Calculated properties

| Formula | Case | Method | Remark | Clamped static relative permittivity perpendicular to the c axis | Static k value along c at fixed strain |
|---|---|---|---|---|---|
| wurtzite Al0.67Sc0.33N with La on 8.33% of the cation sites | (0001) film at +1% biaxial strain, one quasi-random Al28Sc16La4N48 cell | DFT (r2SCAN) | not checked against measurements | 11.40 | 15.75 |
| wurtzite AlN with Mg on 12.5% of the cation sites and Ge on 12.5% of the cation sites | stress-free, one quasi-random Al36Mg6Ge6N48 cell | r2SCAN+rVV10 | - | 8.15 | 9.45 |
| wurtzite AlN doped with 16.7% Sc on the cation sites | (0001) epitaxial film, -3% biaxial strain, alloy modeled by one Al₄₀Sc₈N₄₈ SQS | DFT (LDA) | not checked against measurements | 8.69 | 10.27 |
| Na-Ga co-doped wurtzite ZnO with 8.33% Na and 8.33% Ga on the cation sites | unstressed, disorder represented by a single Zn₄₀Na₄Ga₄O₄₈ quasirandom cell | r2SCAN+rVV10 | not checked against measurements | 8.76 | 9.68 |
| wurtzite GaN with Mg on 8.33% of the cation sites and O on 8.33% of the anion sites | stress-free, one quasi-random Ga44Mg4N44O4 cell | DFT (r2SCAN) | not checked against measurements | 9.44 | 10.64 |
| wurtzite Al₀.₆₇Sc₀.₃₃N with 2.08% Mg on the cation sublattice and 2.08% O on the anion sublattice | unstressed, disorder represented by a single Al₃₁Sc₁₆MgN₄₇O quasirandom cell | DFT (r2SCAN) | - | 9.42 | 12.99 |
| wz-AlN | (0001)-oriented film, +2% biaxial strain | DFT (LDA) | not checked against measurements | 8.40 | 9.99 |
| wurtzite GaN doped with 16.7% Y on the cation sites | (0001) epitaxial film, -1% biaxial strain, alloy modeled by one Ga₄₀Y₈N₄₈ SQS | DFT (r2SCAN) | not checked against measurements | 10.50 | 12.31 |
| Mg-Hf co-doped wurtzite AlN with 16.7% Mg and 16.7% Hf on the cation sites | (0001) epitaxial film, 0% biaxial strain, alloy modeled by one Al₃₂Mg₈Hf₈N₄₈ SQS | r2SCAN+rVV10 | not checked against measurements | 8.90 | 11.94 |
| wurtzite Al0.83Sc0.17N with Ga on 33.3% of the cation sites | stress-free, one quasi-random Al24Ga16Sc8N48 cell | DFT (PBEsol) | - | 9.77 | 11.76 |
| wurtzite AlN doped with 16.7% Gd on the cation sites | unstressed, disorder represented by a single Al₄₀Gd₈N₄₈ quasirandom cell | DFT (LDA) | - | 9.76 | 11.88 |
| wurtzite Al0.75Sc0.25N with Ca on 2.08% of the cation sites and Hf on 2.08% of the cation sites | stress-free, one quasi-random Al34Sc12HfCaN48 cell | r2SCAN+rVV10 | - | 9.27 | 12.33 |
| wurtzite-structure Al₀.₇₅Sc₀.₂₅N with 6.25% cation-site occupancy by silicon and 2.08% charge-compensating metal-site vacancies | (0001) epitaxial film, +1% biaxial strain, alloy modeled by one Al₃₂Sc₁₂Si₃N₄₈ SQS | DFT (LDA) | not checked against measurements | 9.75 | 13.63 |
| wurtzite AlN with Ca on 8.33% of the cation sites and Si on 8.33% of the cation sites | (0001) film at 0% biaxial strain, one quasi-random Al40Ca4Si4N48 cell | DFT (LDA) | not checked against measurements | 8.71 | 10.41 |
| Ca-Zr co-doped wurtzite AlN with 16.7% Ca and 16.7% Zr on the cation sites | (0001) epitaxial film, -1% biaxial strain, alloy modeled by one Al₃₂Ca₈Zr₈N₄₈ SQS | r2SCAN+rVV10 | not checked against measurements | 10.17 | 12.88 |
| wurtzite GaN with Be on 2.08% of the cation sites and O on 2.08% of the anion sites | stress-free, one quasi-random Ga47BeN47O cell | DFT (r2SCAN) | not checked against measurements | 9.72 | 10.62 |